reaction Ir(C2H4)2(acac)(g) + 16 H2O(g) → Ir(s) + 9 CO2(g) + 47/2 H2(g), acac: acetylacetonate | r²SCAN+rVV10//rev-vdW-DF2 (remark: this method missed its lab check, putting depositions too far uphill) | ΔE_rxn (electronic): 9.29 eV | Δ_rG at 200 °C, p_i = 1 bar for every gas: -2.96 eV | Δ_rG at 300 °C, p_i = 1 bar for every gas: -4.64 eV | Δ_rG at 400 °C, p_i = 1 bar for every gas: -6.38 eV
reaction Rh(acac)(CO)2(g) → Rh(s) + 3/2 C2H2(g) + 4 CO(g) + 2 H2(g), acac: acetylacetonate | rev-vdW-DF2 (remark: this method missed its lab check, putting depositions too far uphill) | ΔE_rxn (electronic): 8.03 eV | Δ_rG at 200 °C, p_i = 1 bar for every gas: 2.73 eV | Δ_rG at 300 °C, p_i = 1 bar for every gas: 1.80 eV | Δ_rG at 400 °C, p_i = 1 bar for every gas: 0.86 eV
reaction Ru(CH2CHCHCH2)(CO)3(g) + 11 O3(g) → Ru(s) + 4 CO2(g) + 3 CO(g) + 11 O2(g) + 3 H2O(g) | RPBE//rev-vdW-DF2 (remark: this method missed its lab check, putting depositions too far uphill) | ΔE_rxn (electronic): -36.80 eV | Δ_rG at 200 °C, p_i = 1 bar for every gas: -42.92 eV | Δ_rG at 300 °C, p_i = 1 bar for every gas: -44.20 eV | Δ_rG at 400 °C, p_i = 1 bar for every gas: -45.45 eV
the reaction MoHCp(CO)3(g) + 1/2 (CH3)2NNH2(g) → Mo(s) + CpH(g) + 1/4 CH2CHCCH(g) + 1/2 CH3NCH2(g) + 3/2 CO2(g) + 1/2 HCN(g) | optB88-vdW//rev-vdW-DF2 (remark: this method missed its lab check, putting depositions too far uphill) | ΔE_rxn (electronic): 0.81 eV | Δ_rG at 200 °C, p_i = 1 bar for every gas: -0.75 eV | Δ_rG at 300 °C, p_i = 1 bar for every gas: -1.07 eV | Δ_rG at 400 °C, p_i = 1 bar for every gas: -1.37 eV